amorphous SiO₂/rutile SnO₂(101) interface, model's 39 Si atoms bonded to four O in the amorphous SiO2 in a stack; PBEsol on HSE06 geometries (remark: atoms' shifts narrowly missed their lab check; one small model of the interface; the frozen core made Si's shifts 12% too large in test molecules); average initial-state binding-energy shift ΔE_B of the Si 2p level from its mean in the interior of the amorphous SiO₂ 0.03 eV; min. initial-state Si 2p CLS (vs. a-SiO₂ interior average) -0.47 eV; max. initial-state Si 2p BE shift (vs. mean BE inside the a-SiO₂) 0.59 eV